Formula  Symmetry  Theory  V/N [Å^3/atom]
FePt2Ni2  C2/m  r2SCAN meta-GGA  13.1
Pb2SnSSe2  I4mm  r2SCAN meta-GGA  28.2
BaSrZnMoO6  F-43m  vdW-DF-C09  12.8
PbSi4C5  Imm2  r2SCAN meta-GGA  11.6